DFT results

Compound  Space group  Case  Method  Remark  Result
amorphous In-Ga-Zn oxide (In:Ga:Zn = 5:1:3)  -  O atom (bonded to 3 In and 1 Zn; 3.69 Å from the defect) at interstitial H (charge +1; as a hydroxyl; nearest metals Ga at 2.3 Å, In at 2.5 Å, Ga at 2.8 Å, In at 2.9 Å and Zn at 3.0 Å)  r2SCAN  such values missed their lab check; a learned potential made the glass; includes a lasting rearrangement of the glass  C_Q(¹⁷O) 2.46 MHz; asymmetry η_Q of the quadrupole coupling tensor 0.46
monoclinic HfO2  P21/c  Ca on Hf's site next to interstitial Li, charge 0, spin 1/2, about C1 symmetry, nucleus: Li with 4 O at 1.88 to 1.99 Å, 1 Ca at 2.34 Å and 1 Hf at 2.61 Å, part of the defect, 3.93 Å from the atom with the most spin  HSE06  this charge is never the stable one  smallest-magnitude principal component of the ⁷Li HFC tensor -0.45 MHz; intermediate-magnitude principal value of the ⁷Li hyperfine tensor -0.53 MHz; A(⁷Li) principal value (largest in magnitude) 0.61 MHz
atomic H overlayer on Al/Cu-terminated η2-CuAl(001) (b < c < a setting)  -  slab area 1.23 × 10⁻¹⁴ cm² per cell  r2SCAN+rVV10//rev-vdW-DF2  not checked against measurements; the surface itself rearranges  average formation energy per adsorbed species at 12.2 per square nanometre, relative to H₂ in the gas phase -0.03 eV; average formation energy per adsorbed species at 14.6 per square nanometre, relative to H₂ in the gas phase -0.04 eV; average formation energy per adsorbed species at 16.2 per square nanometre, relative to H₂ in the gas phase -0.03 eV; average formation energy per adsorbed species at 20.3 per square nanometre, relative to H₂ in the gas phase 0.02 eV
pristine Ta(110)  -  ordered monolayer of the amine C10H6F17N (R-NH2 → RNH2*, R = 1H,1H,2H,2H-perfluorodecyl), coverage 3.72 molecules nm⁻², 2 per surface cell  rev-vdW-DF2  this kind of calculation missed its lab check; such changes were mostly too negative  work function shift relative to the uncoated surface -1.24 eV
NH₂/NH-terminated β-Si₃N₄(0001) (6.0 NH₂ nm⁻², 6.0 NH nm⁻²)  -  band of the antisymmetric Si-N stretch of NH bonded to two Si (the lower in wavenumber of 2 such; one mode per cell) at the reacting site after the step N-H* + Si(nPr)Cl3 → N-Si(nPr)Cl2* + HCl, computational cell 1.5 nm² in area  r2SCAN+rVV10  such values missed their lab check in r2SCAN+rVV10; the product may have lower forms; less sure, as it couples to atoms that were held  vibrational frequency in the harmonic approximation 936 cm-1
hexagonal rhenium  P6₃/mmc  unsupported (0001) film with a thickness of 4.02 nm, made, 18-layer slab at 300 K, current in the [11-20] direction, from site projections within atomic spheres  r2SCAN  a lower magnetic state may have been missed  percentage of ballistic conductance due to states more than 75% localized within 5 Å of the surface 9 %
the reaction Cu(P(CH3)3)(Cp)* → Cu(cyclo[CCHCHCHCH])(P(CH3)3)* + H* on Al-terminated θ-CuAl2(001) precovered with 6.6 CH3 per nm²  -  1.83 nm² cell  rev-vdW-DF2  this method missed its lab check on clean surfaces' barriers; the layer rearranges into a higher form than its reference, and a lower one may exist  transition-state level on the energy profile, with the gas-phase reactant as zero 0.46 eV
α-cristobalite SiO2(101) with 4.9 single silanols per nm²  -  surface O atom (bonded to Si, and to Al of the adsorbate; 0.4 Å below the adsorbate-free surface's top heavy atom) beside the adsorbed product of the step O-AlEt2* → O-AlHEt* + CH2=CH2 (earlier: AlEt3 monomer binds at O-H and loses Et as C2H6), coverage 0.61 per nm²  r2SCAN ΔSCF on r2SCAN+rVV10 geometries  its lab check passed, but had no case like this; the product may have lower forms  binding energy E_b of the oxygen 1s level with respect to the vacuum level of the surface without adsorbates (calibrated to one measured line) 536.65 eV; O 1s core-level shift with respect to the substrate line -1.32 eV; initial-state term of ΔE_B(O 1s) relative to the substrate line -1.19 eV; O 1s final-state shift vs. the substrate line -0.13 eV
tetragonal Ti₂CN  I4₁/amd  B bound to the Ti vacancy, B next to 1 N and 2 C, including the vacancy's formation, B taken from α-rhombohedral B, removed Ti referred to the pure element  r2SCAN  not checked against measurements  solution energy without ZPE correction 5.02 eV
monoclinic ZrO2  P21/c  Nb on Zr's site next to Sr on Zr's site, charge -2, spin 1/2, about C1 symmetry, nucleus: O with 1 Zr at 1.99 Å, 1 Nb at 2.01 Å and 1 Sr at 2.44 Å, 2.01 Å from the atom with the most spin  PBEsol on HSE06 geometries  the sign means little, as η is near 1  nuclear quadrupole coupling constant of ¹⁷O 1.53 MHz
beta-Ga2O3  C2/m  Mg on Ga's site next to Sn on Ga's site, charge 0, on the Ga site with 6 O at 1.94 to 2.07 Å, atom: O with 1 Ga at 1.82 Å, 1 Sn at 1.99 Å and 1 Mg at 2.04 Å, 2.0 Å from the defect  r2SCAN  -  O Bader charge q (ground state) -1.33 e; shift in the QTAIM atomic charge of O from its value in the defect-free crystal -0.03 e
amorphous InGaZnO_x (In/Ga/Zn molar ratio 3/1/1)  -  In atom (bonded to 6 O; 3.57 Å from the defect) at an O vacancy holding one H (charge +1; as H on metal; the missing O was bonded to 2 In, 1 Ga and 1 Zn; nearest metals Ga at 1.7 Å, In at 2.2 Å, In at 2.3 Å, Zn at 2.7 Å and Ga at 3.2 Å)  HSE06 on r2SCAN geometries  such values missed their lab check, which had only other elements; a learned potential made the glass; includes a lasting rearrangement of the glass; the sign means little, as η is near 1  ¹¹⁵In quadrupole coupling C_Q (eQV_zz/h) -304 MHz
fluorinated (-111)-oriented slab of monoclinic ZrO₂ with 18.0 × 10¹⁴ fluorine atoms per cm²  -  reaction ZrCl* + F* + SiCl4(g) → ZrCl2* + SiFCl3(g) at a top Zr atom (originally bonded to 6 F; already out on the surface, 6.4 Å from its lattice site), reconstructed surface, 1.33 nm² cell  HSE06-D3(BJ)//r2SCAN+rVV10  not checked against measurements; the surface has many rebuilt forms, and lower ones may exist; the surface is metastable, as it has a lower form  ΔE of ligand uptake -0.27 eV
amorphous InGaZnO_x (In/Ga/Zn molar ratio 4/1/1)  -  O atom (bonded to 3 In and 1 Ga; 3.26 Å from the defect) at an O vacancy (charge 0; the missing O was bonded to 2 In and 1 Ga; nearest metals In at 1.3 Å, In at 1.9 Å, Ga at 2.6 Å, Zn at 3.1 Å and In at 3.9 Å)  r2SCAN  not checked against measurements; a learned potential made the glass; with the core hole its sign may differ  initial-state ΔBE(O 1s) vs. the O mean in the defect-free film 0.51 eV; defect-induced initial-state shift in the O 1s binding energy of the same atom -0.10 eV
B at the Ir(111)/TaN(0001) coincidence interface with N-terminated WC-type TaN  -  one solute atom per 1.02 nm², with TaN strained 2.7% and 2.7% to fit a 16:13 surface-cell match at 13.9° rotation  RPBE  the same calculation in r2SCAN missed its lab check; an idealized interface, with no sites tried inside the TaN; the fracture surfaces are metastable  Rice-Wang change in cleavage work per impurity atom (negative when embrittling), impurity left on the TaN side of the cleaved interface -0.15 eV
the gas-phase ion-pair formation e⁻ + Co(CO)(NO)(thf) → Co(CO)(NO)⁻ + THF⁺ + e⁻  -  thf: tetrahydrofuran  ωB97M-V//ωB97X-D3(BJ)  not checked against measurements; spin-contaminated  thermochemical threshold E_th(0 K) 8.74 eV
cubic molybdenum  Im-3m  Al_Mo-H_i pair, 108-site supercell, pair separation 4.76 Å, 1 common host neighbor, H coordinated by 4 Mo  RPBE on rescaled r2SCAN geometries  not checked against measurements  binding energy (positive for attraction) 0.037 eV
perovskite BaZrO₃:Y,F (1 Y_Zr + 1 F_O per 8 f.u.)  -  most stable configuration found, fully relaxed, monoclinic Cm, pseudocubic a ≤ b ≤ c  PBEsol on r2SCAN+rVV10 geometries  not checked against measurements  avg. F Born effective charge (BEC, aa component) -2.42 e; bb component of the Born effective charge tensor averaged over F sites -1.31 e; mean F Born charge Z* parallel to the c axis -1.31 e
amorphous In-Ga-Zn oxide (In:Ga:Zn = 1:4:1)  -  Zn atom (bonded to 4 O; 2.55 Å from the defect) at interstitial H (charge -1; as a hydroxyl; nearest metals Zn at 2.4 Å, Ga at 2.5 Å, Zn at 2.6 Å, Ga at 2.6 Å and In at 3.1 Å)  HSE06 on r2SCAN geometries  such values missed their lab check; a learned potential made the glass; metals trap two of the electrons, and in HSE06 such forms are almost never as stable as charge +1; includes a lasting rearrangement of the glass  QCC C_Q for Zn-67 -26.1 MHz
cubic scandium nitride  Fm-3m  (001)[110] shear loading, all other σ_ij = 0  HSE06 on r2SCAN geometries  the same calculation in r2SCAN missed its lab check; in r2SCAN an instability sets in before the peak  theoretical shear strength estimated at the r2SCAN peak-stress strain 30.6 GPa
surface-fluorinated rutile-type SnO₂(110) with an areal F density of 9.3 nm⁻²  -  reaction Sn* + 4 F* + 3 HNMe2(g) → Sn vacancy + SnF(NMe2)3(g) + 3 HF(g) at a top Sn atom (originally bonded to 5 O and 1 F), periodic surface cell, 1.29 nm² in area  HSE06-D3(BJ)//r2SCAN+rVV10  r2SCAN+rVV10 missed its lab check on which materials etch; sensitive to the slab's thickness  total reaction energy per atom removed 7.05 eV
amorphous InGaZnO_x (In/Ga/Zn molar ratio 2/3/1)  -  O atom (bonded to 2 In and 1 Ga at 1.85 to 2.14 Å), undefected host, quenched structure no. 4  r2SCAN with semicore states  such values missed their lab check; a learned potential made the glass  C_Q(¹⁷O) 4.71 MHz
Al(N(CH3)2)3 adsorbed on Al-terminated RuAl(100) precovered with 5.0 Cl per nm²  -  1.61 nm² cell  rev-vdW-DF2  -  total net Bader charge summed over the adsorbate atoms -0.11 e; adsorbate-induced work function change -0.72 eV; largest harmonic frequency of the adsorbed species 3046 cm-1
reaction Ir(MeCp)(cod)* → Ir(cod)* + (MeCp)* on Ir(211) precovered with 5.5 H per nm²  -  1.82 nm² cell, cod: 1,5-cyclooctadiene  rev-vdW-DF2  this method missed its lab check on clean surfaces' barriers; it binds differently on the clean surface  change in transition-state energy from the clean surface, with both energies relative to the gas 0.99 eV
pristine Al(111)  -  surface Al atom (bonded to 8 Al, and to O of the adsorbate; 0.3 Å above the adsorbate-free surface's top heavy atom; one of 2 alike) beside the adsorbed product of the step Cu(acac)2 → Cu(acac)* + acac*, surface concentration Γ = 0.91 nm⁻²  r2SCAN+rVV10  the product may have lower forms  d_min(Al–Al) 2.77 Å; largest bond length d(Al–Al) 3.01 Å; distance from surface Al to the bonded O atom of the adsorbate 1.83 Å
gallium nitride  -  B_Ga-Ca_Ga associate, charge -1, Cs symmetry, local vibrational mode: the 3rd highest of 8 found about its light atoms, mostly of atoms other than the defect's B  PBEsol at r2SCAN's lattice  the structure may be metastable in r2SCAN  vibrational frequency in the harmonic approximation 789 cm-1
luzonite Ga3AlAs4  P-43m  Ti on Ga's site, an ordered alloy  HSE06  this method missed its lab check on levels  no-phonon line energy for hole trapping by the defect in charge state -1 1.32 eV; Franck–Condon shift for hole capture at charge -1 0.10 eV; photoluminescence peak energy for radiative recombination of a valence-band hole with the defect in charge state -1 1.22 eV; PL band width W(300 K) for hole capture by the -1 state 0.17 eV
adsorbate-free α-Al₂O₃(1-102)  -  etch step *AlBr + HBr(g) → *AlBr-Br + H (on 1 O), where Br is shared with Al (HBr splitting its H-Br bond; once the site has reacted with 1 HBr), simulation box with 1.22 nm² in-plane area  r2SCAN+rVV10  -  length of the newly formed Al–Br bond in the product 2.37 Å
TiN/o-Hf₀.₅Zr₀.₅O₂/TiN stack in short circuit ((001)-oriented Pca2_1 film, N-terminated (111) electrodes)  -  film: 8 cation layers of ordered alloy, electrodes: rock-salt TiN strained to film, model: abrupt and single-domain, P reference: cubic fluorite, top interface: 1/2 H added per outermost cation, P direction: away from top  LDA on r2SCAN+rVV10 geometries  not checked against measurements; an electrode reconstructed  out-of-plane electric field E_film (negative if opposed to the polarization P) 12.5 MV/cm
hydroxylated anatase TiO₂(001) surface (4.7 terminal OH/nm²)  -  surface O atom (bonded to Ti, and to Ti of the adsorbate; 0.4 Å above the adsorbate-free surface's top heavy atom) beside the adsorbed product of the step O-TiBr3* + H2O → O-TiBr2(OH)* + HBr (earlier: TiBr4 binds at O-H and loses Br as HBr), surface concentration Γ = 0.78 nm⁻²  HSE06 ΔSCF on r2SCAN+rVV10 geometries  its lab check passed, but had no case like this; the real surface's full reconstruction is left out; the product may have lower forms  binding energy E_b of the oxygen 1s level with respect to the vacuum level of the surface without adsorbates (calibrated to one measured line) 535.65 eV; O 1s core-level shift with respect to the substrate line -0.11 eV
germanium  -  Rh_Ge, most favourable atomic arrangement for each defect charge  HSE06  -  V_rel (q = 0) -4.4 Å^3; lowest (most negative or least positive) strain derivative of the formation energy among defect orientations, (001) biaxial tension, q = 0 -10 meV/%; max. slope of formation energy vs. (001) biaxial tensile strain across orientational variants of the defect, charge 0 44 meV/%; minimum ∂E_form/∂ε over orientations, uniaxial tension along [110] with lateral relaxation, charge state 0 -49 meV/%; rate of change of the formation energy with uniaxial-stress tensile strain along [110], q = 0, highest value over orientations 39 meV/%
amorphous InGaZnO_x (In/Ga/Zn molar ratio 3/1/2)  -  O atom (bonded to 3 In and 1 Ga; 3.85 Å from the defect) at an O vacancy holding one H (charge -1; as H on metal; the missing O was bonded to 1 In and 2 Zn; nearest metals Zn at 1.8 Å, Zn at 2.0 Å, In at 2.1 Å, In at 3.3 Å and Ga at 3.4 Å)  r2SCAN  such values missed their lab check; a learned potential made the glass; it may ionize in a larger cell; metals trap two of the electrons, and in HSE06 such forms are almost never as stable as charge +1  C_Q(¹⁷O) -2.37 MHz; asymmetry η_Q of the quadrupole coupling tensor 0.71